First-principles data

With r²SCAN+rVV10, we obtain for ScCuZnP2 [P3m1] a V/N of 16.1 Å³ per atom.